B3LYP-D4/C-PCM run on second intermediate in the aqueous cleavage of the Si-Sb bond of SiH2(OH)-SbH2 (a cluster model of antimony-doped silicon) by OH⁻, 3 further explicit waters, etchant at 1 mol/L, associative path; at this point: with the bond broken and a new group on the center finished: Si–Sb distance to the leaving group = 4.369 Å
B3LYP-D4/C-PCM run on second intermediate in the aqueous oxidation of the Si-Sb bond of SiH2(OH)-SbH2 (a cluster model of antimony-doped silicon) by H2O2, 3 further explicit waters, etchant at 1 mol/L, multistep oxidation; at this point: with the bond broken and a new group on the center finished: Si–Sb distance to the leaving group = 4.909 Å